First-principles data

Crystal	Symmetry	Functional	Remark	Energy of mixing ΔE_mix (reference states: Cs2SnI6 and Rb2SnI6, both in space group Fm-3m) [meV atom⁻¹]
CsRbSnI6	F-43m, No. 216	PET-MAD-S 1.6 (machine-learned potential)	doubtful: the cell and its end members may not have kept one structure	0.476